Computed values

Task: estimate the RPBE result for Au6 on θ-TaN(0001) terminated by a full NH layer in place of the next N (unreacted with the surface) (remark: the same calculation in r2SCAN+rVV10 missed its lab check; a larger cell may hold a lower, longer shape; an idealized termination).
Answer: energy of the heaped or upright form less the flat-lying form 0.16 eV

Task: estimate the RPBE result for a 4-atom Ag cluster on Ti(0001) (unreacted with the surface) (remark: the same calculation in r2SCAN+rVV10 missed its lab check; a larger cell may hold a lower, longer shape; the slab's magnetism may be an artefact).
Answer: energy of the heaped or upright form less the flat-lying form 1.01 eV

Task: estimate the rev-vdW-DF2 result for bismuth cluster (n = 5) on a monolayer MoS₂ support (unreacted with the surface) (remark: the same calculation in r2SCAN+rVV10 missed its lab check).
Answer: energy of the heaped or upright form less the flat-lying form -0.87 eV

Task: estimate the RPBE result for a 4-atom Cu cluster on bare RuO2(110) (unreacted with the surface) (remark: the same calculation in r2SCAN+rVV10 missed its lab check; the slab's magnetism may be an artefact).
Answer: energy of the heaped or upright form less the flat-lying form 0.56 eV

Task: estimate the rev-vdW-DF2 result for Ir_4/β-Si₃N₄(0001) (bare surface) (unreacted with the surface) (remark: the same calculation in r2SCAN+rVV10 missed its lab check; its magnetic state differs between methods; the surface is metastable, as it has a lower form).
Answer: energy of the heaped or upright form less the flat-lying form 0.01 eV

Task: estimate the r²SCAN+rVV10 result for a 4-atom Rh cluster on monolayer 1T-PtSe2 (unreacted with the surface) (remark: this method missed its lab check; rests on an intact structure that is metastable against reacting with the surface; the flat form isn't level).
Answer: energy of the heaped or upright form less the flat-lying form -0.38 eV

Task: estimate the r²SCAN+rVV10 result for cluster of 5 Sn atoms on Mo(110) (unreacted with the surface) (remark: this method missed its lab check).
Answer: energy of the heaped or upright form less the flat-lying form 1.27 eV

Task: estimate the r²SCAN+rVV10 result for Nb_6 on 2D hexagonal BN (monolayer) (unreacted with the surface) (remark: this method missed its lab check).
Answer: energy of the heaped or upright form less the flat-lying form -1.32 eV

Task: estimate the RPBE result for a 3-atom Ru cluster on Rh(111) (unreacted with the surface) (remark: the same calculation in r2SCAN+rVV10 missed its lab check; its magnetic state differs between methods).
Answer: energy of the heaped or upright form less the flat-lying form 1.40 eV

Task: estimate the r²SCAN+rVV10 result for copper cluster (n = 6) on a monolayer MoSe₂ support (unreacted with the surface) (remark: this method missed its lab check).
Answer: energy of the heaped or upright form less the flat-lying form -0.23 eV

Q: What does PBEsol give for Mo_6 on α-cristobalite SiO₂(101) with 4.9 F/nm² (unreacted with the surface) (remark: the same calculation in r2SCAN+rVV10 missed its lab check; rests on an intact structure that is metastable against reacting with the surface; the flat form isn't level)?
A: The energy of the heaped or upright form less the flat-lying form is -3.42 eV.

Q: What does rev-vdW-DF2 give for a 4-atom Cu cluster on Ge(100)-(2×1), with one H on each dimer atom (unreacted with the surface) (remark: the same calculation in r2SCAN+rVV10 missed its lab check; may include a change of the surface itself; an atom lies within the surface; rests on an intact structure that is metastable against reacting with the surface; the flat form isn't level)?
A: The energy of the heaped or upright form less the flat-lying form is 0.19 eV.

Task: estimate the r²SCAN+rVV10 result for Fe_5 on clean TiN(100) (unreacted with the surface) (remark: this method missed its lab check; its magnetic state differs between methods).
Answer: energy of the heaped or upright form less the flat-lying form -0.57 eV

Q: What does r²SCAN+rVV10 give for In4 cluster on H-terminated Si(111) (one H per top Si atom) (unreacted with the surface) (remark: this method missed its lab check; a larger cell may hold a lower, longer shape; rests on an intact structure that is metastable against reacting with the surface)?
A: The energy of the heaped or upright form less the flat-lying form is 0.25 eV.

Task: estimate the PBEsol result for Ti 4-atom cluster on the bare (001) face of tetragonal W₂N (β-Mo₂N-type) (unreacted with the surface) (remark: the same calculation in r2SCAN+rVV10 missed its lab check; rests on an intact structure that is metastable against reacting with the surface; the surface is metastable, as it has a lower form).
Answer: energy of the heaped or upright form less the flat-lying form 3.19 eV

Task: estimate the r²SCAN+rVV10 result for Ir_3 cluster on the clean m-HfO₂(1̄11) surface (unreacted with the surface) (remark: this method missed its lab check; rests on an intact structure that is metastable against reacting with the surface).
Answer: energy of the heaped or upright form less the flat-lying form -0.69 eV